First-principles data

Q: What does rev-vdW-DF2 give for CH₃OH* decomposition to CH₂OH* + H* over Ru(0001) in the presence of coadsorbed ethylcyclopentadienyl (EtCp) at 1.3 nm⁻² (slab area 1.59 × 10⁻¹⁴ cm² per cell)?
A: The C-H bond length in the transition state (breaking bond) is 1.47 Å, the TS imaginary mode frequency with a frozen slab (absolute value) is 954 cm⁻¹, the q_ads(TS), net Bader charge is -0.18 e and the ΔZPE‡ (forward) is -0.17 eV.